DFT results

TaGaOCl4 [C2, no. 5], atomically thin sheet, 2 layers by HSE => electron affinity 4.7 eV
Mo2S3Te [C2/m], sheet, 3 layers by rVV10 (remark: doubtful) => electron affinity 4.0 eV